When AuIn5Sb6 [No. 21] is calculated with PET-MAD-S 1.6 (machine-learned potential), the shear modulus (Hill average) is 14.14 GPa, the Young's modulus (Hill average) is 38.56 GPa, the Poisson's ratio (Hill average) is 0.363, the longitudinal speed of sound in a polycrystal is 3.276 km/s, the transverse speed of sound in a polycrystal is 1.517 km/s and the elastic Debye temperature is 157.3 K.
We ran MACE-MPA-0 (machine-learned potential) on Zr3HfO8 [No. 166] and found that its shear modulus (Hill average) is 86.88 GPa, its Young's modulus (Hill average) is 232.0 GPa, its elastic constant C11 is 347.7 GPa, its elastic constant C12 is 148.5 GPa, its elastic constant C13 is 206.6 GPa and its elastic constant C33 is 292.7 GPa.
We ran EAM (force field) on Fe3Co2Pt [P-3m1] and found that its shear modulus (Hill average) is 80.38 GPa, its Young's modulus (Hill average) is 215.8 GPa, its elastic constant C11 is 377.1 GPa, its elastic constant C12 is 170.7 GPa, its elastic constant C13 is 139.5 GPa and its elastic constant C33 is 404.5 GPa.
When Co8MoWTi2 [No. 156] is calculated with EAM (force field), the shear modulus (Hill average) is 63.61 GPa, the Young's modulus (Hill average) is 170.1 GPa, the elastic constant C11 is 276.4 GPa, the elastic constant C12 is 131.0 GPa, the elastic constant C13 is 119.5 GPa and the elastic constant C33 is 273.4 GPa.
We ran SevenNet-l3i5 (machine-learned potential) on Sc4GaSeS2 [P2/m] and found that its shear modulus (Hill average) is 37.62 GPa, its Young's modulus (Hill average) is 98.93 GPa, its Poisson's ratio (Hill average) is 0.315, its longitudinal speed of sound in a polycrystal is 5.788 km/s, its transverse speed of sound in a polycrystal is 3.009 km/s and its elastic Debye temperature is 371.7 K.
When AuTi4AsP2 [No. 187] is calculated with MACE-MPA-0 (machine-learned potential), the shear modulus (Hill average) is 49.77 GPa, the Young's modulus (Hill average) is 129.2 GPa, the elastic constant C11 is 145.2 GPa, the elastic constant C12 is 66.67 GPa, the elastic constant C13 is 93.49 GPa and the elastic constant C33 is 185.9 GPa.
When GaFe6Ge [No. 187] is calculated with PET-OMat-S (machine-learned potential), the shear modulus (Hill average) is 64.37 GPa, the Young's modulus (Hill average) is 164.3 GPa, the elastic constant C11 is 227.6 GPa, the elastic constant C12 is 91.85 GPa, the elastic constant C13 is 54.85 GPa and the elastic constant C33 is 245.6 GPa.
When Al4Ru5Nb [No. 123] is calculated with PET-OMAD-S (machine-learned potential), the shear modulus (Hill average) is 107.6 GPa, the Young's modulus (Hill average) is 275.7 GPa, the elastic constant C11 is 342.2 GPa, the elastic constant C12 is 148.7 GPa, the elastic constant C13 is 140.6 GPa and the elastic constant C33 is 344.2 GPa.